{"formula": "wz-AlN:Mg,Zr with 8.33% Mg and 8.33% Zr as percentages of all cation sites", "case": "(0001) film at +1% biaxial strain, one quasi-random Al40Mg4Zr4N48 cell", "xc": "r²SCAN+rVV10", "remark": "not checked against measurements", "longitudinal sound speed along c at open circuit [km/s]": 9.64}
{"formula": "Y-doped wurtzite AlN with Y on 8.33% of cation sites", "case": "(0001) film at -2% biaxial strain, one quasi-random Al44Y4N48 cell", "xc": "r²SCAN+rVV10", "remark": "not checked against measurements", "longitudinal sound speed along c at open circuit [km/s]": 10.46}
{"formula": "wz-AlN:Zn,W with 6.25% Zn and 2.08% W as percentages of all cation sites", "case": "stress-free, one quasi-random Al44Zn3WN48 cell", "xc": "DFT (PBEsol)", "longitudinal sound speed along c at open circuit [km/s]": 9.79}
{"formula": "Lu-doped wurtzite Al0.75Sc0.25N with Lu on 4.17% of cation sites", "case": "stress-free, one quasi-random Al34Sc12Lu2N48 cell", "xc": "DFT (PBEsol)", "longitudinal sound speed along c at open circuit [km/s]": 8.39}